Crystal	Case	Theory	Remark	Result
gaseous IrHF	name: fluorohydridoiridium	PBE0-D3(BJ)//ωB97X-D3(BJ)	not checked against measurements; a ground state's spin is unsure	first vertical ionization energy 9.50 eV; IP_ad 9.34 eV; adiabatic electron affinity 2.51 eV
gaseous PtF2	name: platinum difluoride	r2SCAN-D4//ωB97X-D3(BJ)	not checked against measurements	first vertical ionization energy 11.44 eV; IP_ad 11.38 eV; vertical first electron affinity 2.72 eV; adiabatic electron affinity 2.91 eV; first VDE of the corresponding monoanion 3.15 eV
gaseous WCp2H2	name: bis(cyclopentadienyl)dihydridotungsten	B2GP-PLYP-D3(BJ)//ωB97X-D3(BJ)	not checked against measurements	first vertical ionization energy 6.29 eV; IP_ad 6.15 eV
gaseous BHF2	name: difluoroborane	CCSD(T)//ωB97X-D3(BJ)	-	first vertical ionization energy 14.49 eV
gaseous Ti(OtBu)	name: (tert-butoxo)titanium	CCSD(T)//ωB97X-D3(BJ)	not checked against measurements; a ground state's spin is unsure; spin-contaminated	first vertical ionization energy 6.06 eV; adiabatic ionization energy (rearranged cation) 6.19 eV; vertical first electron affinity 0.52 eV; adiabatic electron affinity 0.75 eV
gaseous RuO2Cl2	name: dichlorodioxoruthenium	ωB97M-V//ωB97X-D3(BJ)	not checked against measurements; unsure, as CCSD(T) disagrees; the double hybrid and the other functionals disagree	first vertical ionization energy 10.66 eV
gaseous GeH3(tBu)	name: (tert-butyl)germane	PBE0-D3(BJ)//ωB97X-D3(BJ)	not checked against measurements	first vertical ionization energy 9.53 eV; IP_ad 8.54 eV
gaseous Ga(hfac)	name: (hexafluoroacetylacetonato)gallium	PBE0-D3(BJ)//ωB97X-D3(BJ)	not checked against measurements	first vertical ionization energy 9.69 eV; IP_ad 8.98 eV; vertical first electron affinity 1.31 eV; adiabatic electron affinity 1.86 eV; first VDE of the corresponding monoanion 2.40 eV
gaseous SiMe(OMe)	name: methoxo(methyl)silicon	B2GP-PLYP-D3(BJ)//ωB97X-D3(BJ)	not checked against measurements	first vertical ionization energy 8.27 eV; IP_ad 7.80 eV
gaseous P(CF3)	name: (trifluoromethyl)phosphorus	PBE0-D3(BJ)//ωB97X-D3(BJ)	not checked against measurements	first vertical ionization energy 10.66 eV; adiabatic ionization energy (rearranged cation) 8.19 eV; vertical first electron affinity 1.60 eV; adiabatic electron affinity 1.76 eV; first VDE of the corresponding monoanion 1.91 eV
gaseous RhCp(chd)	name: (1,3-cyclohexadiene)(cyclopentadienyl)rhodium	r2SCAN-D4//ωB97X-D3(BJ)	not checked against measurements	first vertical ionization energy 7.02 eV; IP_ad 6.53 eV
gaseous PhPO3H2	name: phenylphosphonic acid	ωB97M-V//ωB97X-D3(BJ)	-	first vertical ionization energy 9.53 eV